Calculations on a Pd atom occupying an Al lattice site (PdAl) in manganese aluminum [Pm-3m] (sublattice concentration 1/16) with HISS yield a density of states within about 0.4 eV of the Fermi level of 0.274 states/eV per atom, a spin polarisation near the Fermi level of -43.90 %, a net spin moment of the cell of 60.63 μB and a largest spin moment on one atom of 4.022 μB.
With DFT-PBEsol, we obtain for a neutral Ir vacancy (VIr) in Ga1 Ir1 Zr4 [I422] (24-atom supercell) a density of states within about 0.4 eV of the Fermi level of 1.075 states/eV per atom.
Calculations on a Cl atom occupying an O lattice site (Cl<sub>O</sub>) (5-fold site) in orthorhombic perovskite CaVO<sub>3</sub> (dopant: Cl, 8.33%) with vdW-DF yield a density of states within about 0.4 eV of the Fermi level of 0.347 states/eV per atom, a spin polarisation near the Fermi level of 80.39 %, a net spin moment of the cell of 4.995 μB and a largest spin moment on one atom of 1.278 μB.
With DFT-PBEsol, we obtain for a neutral Si vacancy (VSi) (site 1 of 3) in La2 Ni3 Ru1 Si4 [P-4m2] (30-atom supercell) a density of states within about 0.4 eV of the Fermi level of 0.565 states/eV per atom.
Calculations on neutral antisite Nb on the W sublattice (NbW) (next to 2 Nb and 6 Ta) in Nb1 Ta2 W3 [Cmmm] (36-atom supercell) with DFT-PBEsol yield a density of states within about 0.4 eV of the Fermi level of 0.739 states/eV per atom.
With r2SCAN+D3(BJ)+SOC, we obtain for neutral antisite Sn on the Ti sublattice (Sn<sub>Ti</sub>) in Sn1 Ti1 V2 [P4<sub>2</sub>/mmc] (32-atom supercell) a density of states within about 0.4 eV of the Fermi level of 1.110 states/eV per atom.
Calculations on a W atom occupying an Ag lattice site (WAg) in φ-AgIn<sub>2</sub> (sublattice concentration 1/8) with DFT (LDA) yield a density of states within about 0.4 eV of the Fermi level of 0.503 states/eV per atom.
With DFT (LDA), we obtain for a Ru atom occupying an Y lattice site (RuY) in yttrium hexaboride [Pm-3m] (sublattice concentration 1/8) a density of states within about 0.4 eV of the Fermi level of 0.123 states/eV per atom.
Calculations on a Sn atom occupying a P lattice site (SnP) in hexagonal copper(I) phosphide (sublattice concentration 1/6) with HISS yield a density of states within about 0.4 eV of the Fermi level of 0.115 states/eV per atom.
Calculations on an Ir atom occupying a Pt lattice site (IrPt) in Mg2 Pt1 Sr1 [R3m] (sublattice concentration 1/8) with hybrid DFT (HSE06) yield a density of states within about 0.4 eV of the Fermi level of 0.488 states/eV per atom.
With DFT (r2SCAN), we obtain for a neutral Cu interstitial in Gd6BiO12 [R-3] (38-atom cell) (remark: doubtful: the run may have ended in a false, metastable or unconverged electronic or spin state) a density of states within about 0.4 eV of the Fermi level of 0.075 states/eV per atom, a spin polarisation near the Fermi level of -92.89 % and a net spin moment of the cell of 85 μB.
With N12-SX, we obtain for ordered PdTe<sub>0.5</sub>Se<sub>1.5</sub> [Pc] a density of states within about 0.4 eV of the Fermi level of 0.455 states/eV per atom.